compound, symmetry, theory, result
Li2ZnGeTe4, I-4, Boltzmann equation in r2SCAN+rVV10, "Wigner coherence term as a fraction of the total lattice thermal conductivity at 300 K (r2SCAN, Boltzmann transport) 1.46 %; ratio of largest to smallest principal lattice thermal conductivity at 300 K from the phonon Boltzmann equation at the r²SCAN level 1.25; κ_lat along the lowest-conductivity axis (T = 300 K, BTE, r²SCAN) 3.49 W/m-K; average relative linewidth ⟨Γ/ω⟩ at 300 K from the r2SCAN phonon Boltzmann equation 2.33 %; average lattice thermal conductivity at 300 K from the Boltzmann transport equation with r2SCAN 3.78 W/m-K"
Ag2BeSnS4, I-42m, "r2SCAN, static, by perturbation theory", powder d_eff in the static limit 9.35 pm/V; largest static nonlinear optical coefficient d for parallel polarisations 12.77 pm/V
Y3Mg2CrS8, R-3m, r²SCAN, mass density 3.19 g/cm³; signed distance to the hull of all other phases (positive above) 60 meV per atom; atomization energy per atom 4.97 eV/atom
ordered Zr0.75Ti0.25N, R-3m, r²SCAN, mass density 6.86 g/cm³; signed distance to the hull of all other phases (positive above) 48 meV per atom; atomization energy per atom 7.01 eV/atom; D(E_F) 0.34 per eV per atom